{"compound": "Al2O3 on the As-terminated (001) face of In0.5Ga0.5As", "system": "As dangling bond (backed by one As, one Ga and one In) with S in place of the As (charge -2; 1.0 Å into the In0.5Ga0.5As from the interface; nearest its centre are S at 0.0 Å, Ga at 2.3 Å and In at 2.5 Å) in a stack", "method": "PBEsol on HSE06 geometries", "remark": "atoms' shifts narrowly missed their lab check; one small model of the interface; the alloy is an ordered stand-in; includes a wider rearrangement of the stack", "defect-induced initial-state As 3d binding-energy shift for one atom 3.9 Å from the defect center (lower-valued of 2 site types at that distance) [eV]": -0.46, "defect-induced chemical shift of the arsenic 3d binding energy (initial state, one atom, higher-valued of 2 environments at 3.9 Å from the defect centre) [eV]": -0.27, "defect-induced initial-state O 1s CLS of a single atom at 4.0 Å from the centre of the defect [eV]": -0.42, "defect-induced initial-state Al 2p CLS of a single atom at 4.1 Å from the centre of the defect [eV]": -0.50, "defect-induced initial-state As 3d CLS of a single atom at 4.1 Å from the centre of the defect [eV]": -0.41, "defect-induced initial-state As 3d CLS of a single atom at 4.2 Å from the centre of the defect [eV]": -1.04}